DFT results

compound  space group  system  theory  remark  result
tetragonal Hf₂Ge  I4/mcm, #140  Cd at the Ge position (Cd_Ge), 1 in 8  r²SCAN  -  substitution energy 2.80 eV
tetragonal Ti₄MoC₄  I4/m, #87  -  r2SCAN+SOC  -  volume 11.2 Å³/atom
orthorhombic CaLaCuTe₃  Cmcm, #63  neutral Cu interstitial (Cuᵢ), 36-atom cell, from the pure elements  SevenNet-l3i5 (machine-learned potential)  -  formation energy 0.58 eV
HfPtSi  P21/m  (010) surface, 5.8 Å film  rev-vdW-DF2  -  work function 4.71 eV
cubic Sc₂Rh₆B  Fm3̄m, #225  -  r²SCAN  -  density of states within about 0.4 eV of the Fermi level 0.692 states/eV per atom
tetragonal Ca₄AgAu₃Pb₈  I4̄2m, #121  -  PET-OMat-S (machine-learned potential)  doubtful: it relaxed to a cell whose proportions differ from the given one's by over 8%  shear modulus (Hill average) 11.50 GPa; Young's modulus (Hill average) 31.47 GPa; highest zone-centre vibration of the computed cell 162.2 cm⁻¹; energy of mixing from CaAgPb2 and CaAuPb2 in the P4/nmm structure 0.051 meV/atom; Poisson's ratio (Hill average) 0.368; longitudinal speed of sound in a polycrystal 2.401 km/s
NbW2MoCo8  P-4m2  Bi substituting for W, 1 in 4  r²SCAN  -  lattice constant a 4.772 Å; lattice constant c 6.750 Å; mean distance from the doped site to its 16 nearest neighbours 2.887 Å; change in volume per atom 2.469 %
rhombohedral Hf₂ZrVN₄  R3m, #160  Sc at the Hf position (Sc_Hf) (site 2 of 2), 1 in 8  GGA-PBEsol  -  net spin moment of the cell 0.094 μB; spin polarisation near the Fermi level 2.19 %
tetragonal TiTe₄  P4/mcc, #124  (110) face, 13.7 Å film  r2SCAN+SOC  -  work function 4.46 eV
monoclinic Ag₄HgGe₂S₇  Cc, #9  Au at the Ag position (Au_Ag) (site 2 of 4), 1 in 8  r²SCAN  doubtful: the cells may differ in a second way, such as a distortion that only some of them made, so their differences needn't come from the stated change  mean distance from the doped site to its 4 nearest neighbours 2.640 Å
CoCu3Al  I4mm  (110) surface, 5.6 Å film  HSE  doubtful: the result may owe much to the strain of another method's geometry  largest spin moment on one atom 2.284 μB
trigonal Mg₅Pd  P31m, #157  -  r²SCAN  -  density of states within about 0.4 eV of the Fermi level 0.364 states/eV per atom
Co7Cu3  P3m1  -  PET-OMat-S (machine-learned potential)  -  bulk modulus 168 GPa
tetragonal ZrTi₆N₇  I4/mmm, #139  Cl at the N position (Cl_N) (site 1 of 4), 14.3% Cl  r2SCAN+rVV10  -  density of states within about 0.4 eV of the Fermi level 0.434 states/eV per atom
cubic NbMo₃  Fm3̄m, #225  (110) face, 11.2 Å film  DFT-LDA  -  calculated band gap 0.00 eV
tetragonal Hf₂Si  I4/mcm, #140  (100) face, 13.0 Å film  HISS  -  density of states within about 0.2 eV of the Fermi level 0.390 states/eV per atom